DFT results

r2SCAN run on R-3c α-Ga₂O₃ with 1.56% Ti_Ga (Ti concentration 6.5×10²⁰ cm⁻³), neutral dopant array, unrelaxed cell (undoped r2SCAN lattice), site symmetry 1, SOC off (remark: not checked against measurements; another form is close in energy, and other methods may prefer it; dopant states pin the Fermi level, so the carrier count is an estimate) finished: average energy of the third-lowest majority-spin Ti-d-derived state in the conduction band, referenced to the valence band maximum = 6.52 eV, bottom of the third-lowest majority-spin Ti d level in the conduction band (above the valence band edge) = 6.49 eV, top of the third-lowest majority-spin Ti d level in the conduction band (above the valence band edge) = 6.56 eV, occupation of the third-lowest majority-spin Ti d level in the CB = 0.0 %, share on Ti of the third-lowest majority-spin Ti d level in the conduction band = 36 %
r2SCAN run on Ti-doped GaN (P63mc, 2.78% of Ga sites substituted, 1.2×10²¹ cm⁻³), periodic charge-neutral dopants, lattice of the undoped crystal from r2SCAN, site point group m, no spin-orbit coupling (remark: not checked against measurements; another form is close in energy, and other methods may prefer it; dopant states pin the Fermi level, so the carrier count is an estimate) finished: average energy of the third-lowest majority-spin Ti-d-derived state in the conduction band, referenced to the valence band maximum = 4.37 eV, bottom of the third-lowest majority-spin Ti d level in the conduction band (above the valence band edge) = 3.86 eV, top of the third-lowest majority-spin Ti d level in the conduction band (above the valence band edge) = 4.82 eV, occupation of the third-lowest majority-spin Ti d level in the CB = 0.0 %, share on Ti of the third-lowest majority-spin Ti d level in the conduction band = 51 %